Computed values

With ωB97X-D3(BJ), we obtain for gaseous Pt(C2Me2)(CO)2⁻ (doublet, anion of: (2-butyne)dicarbonylplatinum) (remark: more diffuse functions might bind the anion more; the ion is at best metastable) a Pt Hirshfeld charge of 0.04 e, a Hirshfeld charge on the 2-butyne ligand of -0.39 e, a sum of the C and O Hirshfeld charges in each carbonyl ligand of -0.33 e, a Hirshfeld spin on Pt of 0.26, a Hirshfeld spin population on the 2-butyne ligand of 0.09 and a Hirshfeld spin population on each CO ligand of 0.33.